Cd2Pb3O8 (C2/m) was studied in DFT-r2SCAN, where its r2SCAN-calculated gap in the absence of spin-orbit effects equals 0.54 eV.